With r²SCAN, we obtain for VNi6Sn in P4/mmm a DOS within ~0.2 eV of EF of 0.646 states/eV per atom. Calculations on HgZnGe2Bi4 in I-4, no. 82 with PBEsol yield a DOS within ~0.2 eV of EF of 0.151 states/eV per atom.